[DFT (LDA)] BrI₂InSn in Cm (remark: doubtful: it relaxed to a cell whose proportions differ from the given one's by over 8%): calculated bandgap = 1.19 eV
[DD-r2SCANH] silver aluminium sulfide in R3̄m: calculated min. direct gap = 3.488 eV [lab value: AgAlS2 (chalcopyrite, I-42d): band gap = 3.13 eV]